Computed values

Compound, Space group, Functional, ΔHf [eV per atom]
TiTaAlC, P-6m2, MACE-MPA-0 (machine-learned potential), -0.7